Computed values

| Crystal | Case | Theory | Remark | ε(+6/+5) − E_VBM, a-InGaZnO4 [eV] | ε(+6/+4) − E_VBM, a-InGaZnO4 [eV] | ε(+5/+4) − E_VBM, a-InGaZnO4 [eV] |
|---|---|---|---|---|---|---|
| V_O plus 2 N replacing 2 neighboring O, near the a-SiO2/a-InGaZnO4 heterointerface | at a depth of 1.6 Å in amorphous SiO2 from interface 1 | TASK | one site in one model; one charge is only metastable; includes a wider rearrangement of the stack; an unsure charge correction; the same calculation in HSE06 missed its lab check | -0.56 | -0.56 | -0.55 |